Computed values

chalcopyrite AlCuSe2 (space group I-42d), Mn_Al defect, 1 out of 8 | LDA | net spin moment of the cell: 4.002 μB | largest spin moment on one atom: 4.364 μB
Mo3WS2Te6 (space group Imm2), W_i^0 defect, 24-atom supercell, elemental reference states | HSE06 (remark: doubtful: it includes the strain energy of another functional's geometry) | defect formation energy: 4.3 eV
Ru2Si (space group Pnma), Mn_Si defect, 1 out of 8 | r2SCAN | density of states within about 0.4 eV of the Fermi level: 0.717 states/eV per atom
Rh2W(001) slab (space group I41/amd), 17.2 Å thick film | HSE06 (remark: doubtful: it includes the strain energy of another functional's geometry) | surface energy: 3.5 J/m2
Al3ZrHf (space group C2) | PBEsol | energy of formation: -0.5 eV/atom
Ca5In (space group P4/mmm), Pb substituting for In, 1 in 4 | r2SCAN | change in volume per atom: 0.412 %
ZnCdMg2Se4(010) slab (space group Cm), 6.3 Å thick film | HSE06 | calculated smallest direct gap: 3.239 eV
GaAl3Ag4S8 (space group C2) | sX-LDA | calculated band gap: 2.7 eV
LiNaK4B2P4 (space group Cm) | HSE06 | calculated band gap: 2.5 eV
Ag4Al3 (space group R3m), (11-20) surface, 7.3 Å film | PET-OMAD-S (machine-learned potential) | surface energy: 1.1 J/m2
Ti2GeO6 (space group C2/c) | HSEsol | calculated band gap: 5.5 eV
In2AlSb3 (space group Pmmn), (100) surface, 7.5 Å film | r2SCAN | density of states within about 0.2 eV of the Fermi level: 0.380 states/eV per atom
CaNi2Cu4 (space group I4/mmm) | r²SCAN+rVV10 | energy of formation: 0.0 eV/atom
Y5Ir2Ga (space group Fmmm), Ta substituting for Y (3-fold site), 1 in 20 | r2SCAN | density of states within about 0.4 eV of the Fermi level: 0.872 states/eV per atom
Y6P3TeSe2 (space group P-1), S_Se defect, 1 out of 6 | SCAN+rVV10 | density of states within about 0.4 eV of the Fermi level: 0.316 states/eV per atom
Co5Pd3 (space group R3m) | MEAM (force field) | volume: 13 Å³/atom
Zn5Pd2, (100)-oriented slab, slab thickness of about 13 Å | r2SCAN | density of states within about 0.2 eV of the Fermi level: 0.344 states/eV per atom
PtGeS (space group Pca21), (100) surface, 8.8 Å film | PBEsol | electron affinity: 4.7 eV
SnGeSSe3 (space group C2/m) | HSE06+D3(BJ) | calculated widest gap near the Fermi level: 0.709 eV | calculated gap between filled and empty levels: 0.709 eV
MgCdSTe (space group R3m), (11-20) surface, 4.3 Å film | HSE06 | calculated band gap: 3.4 eV
VLi2GeO5 (space group P4/nmm), Sn_Ge defect, 1 out of 4 | HSEsol | calculated gap between filled and empty levels: 3.165 eV | net spin moment of the cell: 4 μB | largest spin moment on one atom: 0.768 μB
CoGa4Al (space group I4/mcm), neutral Ga-on-Al antisite, 24-atom cell | r2SCAN | mean outward shift of the defect site's first shell of neighbours: -0.002 Å | largest shift of a host atom: 0.022 Å
rh-In2O3(11-20) slab, 5.5 Å thick film | HSE06 | ionization energy: 7.4 eV; vs measured: In2O3 (Ia-3): ionisation energy 8.15 eV
Y5Si3 (space group P63/mcm), Sr substituting for Y (15-fold site), 1 in 20 | r2SCAN | density of states within about 0.4 eV of the Fermi level: 0.570 states/eV per atom
Cu5Pd7, (100)-oriented slab, approximately 7 Å in thickness, {10-10}-oriented in the parent hexagonal frame, zinc in place of the outermost copper | MGGAC | work function: 4.9 eV
Ta2AlScO8 (space group P2/m) | HSEsol | calculated widest gap near the Fermi level: 3.894 eV | calculated gap between filled and empty levels: 3.894 eV
ReSSe (space group I-4m2), neutral H interstitial, 24-atom cell, from the pure elements | HSE06 (remark: doubtful: it includes the strain energy of another functional's geometry) | defect formation energy: 1.3 eV
AgAuZr6(100) slab (space group I4/mmm), 4.5 Å thick film | r2SCAN | surface energy: 1.6 J/m2
MoTa7(100) slab (space group I4/mmm), 4.6 Å thick film | r²SCAN+rVV10 | density of states within about 0.2 eV of the Fermi level: 1.329 states/eV per atom
Ag5Al6 (space group C2/m), Cd substituting for Al (next to 2 Ag and 10 Al), 1 in 18 | r2SCAN (remark: doubtful) | substitution energy: 0.6 eV
Zn2Rb2OS2 (space group C2/m), O_i^0 defect, 28-site supercell | HISS | calculated widest gap near the Fermi level: 3.802 eV | calculated gap between filled and empty levels: 3.802 eV
AlGa2Ni3(11-20) slab (space group P-3m1), 8.1 Å thick film | BLYP | density of states within about 0.2 eV of the Fermi level: 0.509 states/eV per atom